First-principles data

Si4GeC3 [P-43m, no. 215], (001) biaxial strain, ε_∥ = +3%, ε_⊥ = 0 by GGA-PBEsol -> mean nearest-neighbour (NN) spacing 2.033 Å, shortest Si–neighbor distance in the first coordination shell 2.000 Å, longest Si–X distance (X = first-shell neighbor) 2.248 Å
WNbS4, two-dimensional (2D) nanosheet, uniaxial ΔL/L_0 = +2% along the in-plane direction orthogonal to a shortest lattice vector by GGA-PBEsol -> electronic DOS in a window of about ±0.2 eV centered on the Fermi energy 0.445 states/eV per atom, strain energy per atom 3.943 meV/atom, uniaxial membrane stress (negative in compression) 2.274 N/m